Calculated properties

r²SCAN run on Hf2AsP in R-3m, #166, Ta-for-Hf substitution, on 1 of 32 sublattice sites finished: DOS within ~0.4 eV of E_F = 0.385 states/eV per atom
HSE06 run on Sc4AgZn in P4/mmm, #123, Al-for-Zn substitution, on 1 of 4 sublattice sites finished: substitution energy E_sub = -0.27 eV
r²SCAN run on HgTe in F-43m, Sn substituting for Hg, 1 in 16 finished: unit-cell edge length a = 6.612 angstrom, mean dopant-site bond length (CN = 4) = 3.045 angstrom, ΔV/V (per-atom volumes) = 1.794 %
r²SCAN run on MgCdSSe(010) surface in Pm, #6, 18.7 Å thick film finished: IP = 6.29 eV
N12 run on Fe8Al2Si(100) surface in C2/m, #12, 15.0 Å thick film finished: workfunction = 3.91 eV
r²SCAN run on MgSc2Pd4Sn in R-3m, neutral Sc-on-Pd antisite (next to 3 Mg, 6 Pd, 4 Sc and 1 Sn), 32-atom cell, from the pure elements finished: E_f = 1.77 eV
HSE06 run on RhCoZnAl(110) surface in F-43m, #216, 10.3 Å thick film finished: computed band gap = 0.00 eV
PBEsol run on Y4C5 in Pbam, #55, B-for-C substitution (site 1 of 3), on 1 of 20 sublattice sites (remark: doubtful: the cells may differ in a second way, such as a distortion that only some of them made, so their differences needn't come from the stated change) finished: DOS within ~0.4 eV of E_F = 0.362 states/eV per atom
MACE-MPA-0 (machine-learned potential) run on Sc4InAl2N7 in R-3m finished: formation energy from the elements = -1.35 eV/atom
HSE06+D3 run on MgCdI4 in P2/m, #10, nanosheet, 1-layer-thick film finished: conduction band minimum below the vacuum level = 3.67 eV
HSE06 run on IrIn in C2/m, (010) surface, 8.9 Å film finished: DOS within ~0.2 eV of E_F = 0.508 states/eV per atom
PET-OMat-S (machine-learned potential) run on V2CuAu3 in Pm, #6 finished: formation energy from the elements = 0.03 eV/atom
PBEsol run on Sr2CoWO6(100) surface in I4/m, #87, 8.3 Å thick film (remark: not the ground state) finished: workfunction = 4.18 eV
MACE-MPA-0 (machine-learned potential) run on AlGaO2 in Imm2, #44 finished: average volume per atom = 13.2 A^3/atom
HSE06 run on Sc6Sb2P in P-62m, #189, neutral Sb vacancy, 27-atom simulation cell (remark: doubtful: the average over energy may be far from the value at the Fermi level itself, and can even change the other way) finished: DOS within ~0.4 eV of E_F = 0.712 states/eV per atom
BEEF-vdW run on fcc Fe, substitutional Au impurity, on 1 of 27 sublattice sites finished: substitution energy E_sub = 0.44 eV
r²SCAN run on InAl5N3P3 in P3m1, #156, neutral P vacancy (next to 1 Al and 3 In), 48-atom simulation cell finished: DOS within ~0.4 eV of E_F = 0.079 states/eV per atom
PBEsol run on Mn3CoAl4 in P4/mmm, #123, Cd-for-Al substitution (12-fold site), on 1 of 16 sublattice sites finished: substitution energy E_sub = 1.56 eV
evGW0@r2SCAN run on InGaAs2 in Cmmm, #65 finished: computed band gap = 0.73 eV [measured: Ga0.5In0.5As (alloy, F-43m): band gap = 0.72 eV (polycrystal, 300 K, direct, n = 5e16 to 2.5e18 cm-3, photoconductivity)]
AM05 run on HfTiN in P3m1, #156, S-for-N substitution, on 1 of 9 sublattice sites (remark: doubtful: it includes the strain energy of another functional's geometry) finished: substitution energy E_sub = 1.41 eV
LDA run on Ca2YZn3 in P4/mmm, (110) surface, 7.6 Å film finished: computed band gap = 0.00 eV
HSE06 run on NbGaF6 in P312, #149, neutral F vacancy, 24-atom simulation cell finished: computed energy of the lowest unoccupied state relative to the highest occupied state = 2.014 eV, total magnetic moment per cell = 1 μ_B
r²SCAN run on diamond cubic Sn, substitutional Ca impurity, on 1 of 32 sublattice sites finished: unit-cell edge length a = 6.611 angstrom, mean dopant-site bond length (CN = 4) = 3.051 angstrom, ΔV/V (per-atom volumes) = 1.997 %
LDA run on NbSiSb(100) surface in P4/nmm, #129, 7.3 Å thick film finished: DOS within ~0.2 eV of E_F = 0.649 states/eV per atom
HISS run on NaAuSe2(010) surface in P2_1/c, #14, 8.4 Å thick film finished: computed band gap = 0.88 eV
PBEsol run on PdNiAu2Sn6(010) surface in P2_1/c, #14, 6.4 Å thick film finished: DOS within ~0.2 eV of E_F = 0.422 states/eV per atom
PBEsol run on HfZr2SnO8 in P-42m finished: average volume per atom = 11.0 A^3/atom
r²SCAN run on Ba4PbAt4, (001) film, about 11 Å thick (on the ordered crystal's own axes) finished: IP = 3.20 eV
r2SCAN+D3(BJ) run on Mg3Pt7(100) surface in C2/m, #12, 13.9 Å thick film finished: DOS within ~0.2 eV of E_F = 0.597 states/eV per atom
PBEsol run on Hf5Fe4Ga in P4/mmm finished: Θ_D (elastic) = 299.5 K
B1WC run on GaPSSe3 in P1, #1, neutral P vacancy, 36-atom simulation cell finished: computed max. energy gap near E_F = 1.226 eV, computed energy of the lowest unoccupied state relative to the highest occupied state = 1.050 eV, total magnetic moment per cell = 1 μ_B, max. atomic spin moment m_s = 0.251 μ_B
r²SCAN run on ZnVAlO4 in Imma, #74 finished: unit-cell edge length a = 5.722 angstrom, b-axis lattice constant = 5.822 angstrom, unit-cell edge length c = 8.433 angstrom